[HSE06 on r2SCAN geometries] amorphous In-Zn oxide (In:Zn = 1:2), O atom (neighbours Zn at 1.95 Å (which has 4 O), Zn at 2.03 Å (5 O), In at 2.11 Å (4 O), In at 2.23 Å (6 O); 3.04 Å from the defect) at an O vacancy (charge +1; the missing O was bonded to 2 In and 2 Zn; nearest metals In at 2.0 Å, Zn at 2.3 Å, Zn at 2.5 Å, In at 2.7 Å and Zn at 3.2 Å) (remark: a learned potential made the glass; it may ionize in a larger cell; this form is never the stable one in HSE06): net s spin on the atom (in its PAW sphere) = 0.007 electrons, net p spin on the atom (in its PAW sphere) = 0.057 electrons
[LAK on r2SCAN geometries] amorphous In-Ga-Zn-O (In:Ga:Zn = 1:3:2), Ga atom (bonded to 5 O; 3.54 Å from the defect) at interstitial H (charge -1; as H on metal; nearest metals Zn at 1.6 Å, Ga at 1.8 Å, Zn at 2.8 Å, Zn at 2.9 Å and Ga at 2.9 Å) (remark: such values missed their lab check; a learned potential made the glass; usually not the lowest form at this charge; the sign means little, as η is near 1): quadrupole coupling C_Q of ⁷¹Ga = -20.7 MHz
[r2SCAN+rVV10] HfO2:Mg (Pca2₁, 3.12% cation-site substitution, 1.56% of O sites vacant for charge balance), clamped to the polar phase's (001) plane at -3% biaxial strain, in its own lowest orientation, one quasi-random Hf31MgO63 cell: effective coordination number of Mg = 5.6, mean bond length of Mg = 2.098 Å, effective coordination number of Hf = 6.7, mean bond length of Hf = 2.118 Å, effective coordination number of O = 3.4, mean bond length of O = 2.117 Å
[B2GP-PLYP-D3(BJ)//ωB97X-D3(BJ)] gaseous InCl2(dmae), name: dichloro(2-dimethylaminoethoxo)indium (remark: not checked against measurements): vertical ionization energy = 9.62 eV, adiabatic ionization energy (the cation is rearranged) = 8.66 eV, adiabatic electron affinity = 1.17 eV, anion vertical detachment energy = 2.42 eV
[r2SCAN-D4//ωB97X-D3(BJ)] gaseous IrFCl2⁻, doublet, anion of: dichlorofluoroiridium: electronic energy of the quartet relative to the doublet = 0.08 eV
[binary-encounter-Bethe (BEB) theory on Hartree-Fock orbitals with an ωB97M-V threshold] gaseous SiMe(NH2)3, name: triamino(methyl)silane (remark: not checked against measurements): total electron-impact ionization cross section at 70 eV = 13.5 Å², total electron-impact ionization cross section at 100 eV = 13.2 Å², total electron-impact ionization cross section at 200 eV = 10.5 Å², total electron-impact ionization cross section at 500 eV = 6.21 Å², total electron-impact ionization cross section at 1000 eV = 3.76 Å²
[r2SCAN + SOC] orthorhombic SrCa2In2Ge (Cmcm), r2SCAN structure, axes a < b < c: mean Fermi velocity = 5.16 ×10⁵ m/s
[harmonic transition-state theory on optB88-vdW//rev-vdW-DF2] reaction Al(N(CH3)2)2(iPr-amd)* → Al(N(CH3)2)2* + iPr-amd* on Al/Ni-terminated NiAl(110), iPr-amd: N,N'-diisopropylacetamidinate (remark: the same calculation in rev-vdW-DF2 missed its lab check on barriers; the barrier may be too low, as DFT didn't follow the whole path): log10 of the forward rate constant in s⁻¹ (200 °C) = 5.9, log10 of the forward rate constant in s⁻¹ (300 °C) = 7.0, log10 of the forward rate constant in s⁻¹ (400 °C) = 7.8, log10 of the backward rate constant in s⁻¹ (300 °C, per site at unit coverages) = 5.7, log10 of the reaction probability per collision from the gas (300 °C) = 0.0
[optB88-vdW//rev-vdW-DF2] CH3CHCHCH2 adsorbed on Ru(0001) (remark: the same calculation in rev-vdW-DF2 missed its lab check): formation energy (against CH4(g) and H2(g)) = 2.17 eV
[HSE06 on r2SCAN geometries] amorphous InGaZnO4 (cooled at 270 K/ps), O atom (bonded to 2 In and 1 Zn; 2.88 Å from the defect) at interstitial H (charge -1; as H on metal; nearest metals In at 1.8 Å, Zn at 2.1 Å, In at 2.8 Å, Ga at 3.1 Å and Zn at 3.3 Å) (remark: such values missed their lab check; a learned potential made the glass; usually not the lowest form at this charge; includes a lasting rearrangement of the glass): quadrupole coupling C_Q of ¹⁷O = 5.21 MHz
[PBE0-D3(BJ)] gaseous BBr3(OH2): shortest B-Br distance (centre to ligand) = 1.954 Å, longest B-Br distance (centre to ligand) = 1.989 Å, B-O distance (centre to ligand) = 1.629 Å, intrinsic atomic orbital charge on the central B = 0.04 e, Bader charge on the central B = 1.67 e
[harmonic transition-state theory on rev-vdW-DF2] reaction H2* + I* → HI* + H* on Si-terminated hexagonal MoSi2(10-11) (remark: this method missed its lab check on barriers; DFT didn't follow the whole path): log10 of the backward rate constant in s⁻¹ (300 °C, per site at unit coverages) = 9.8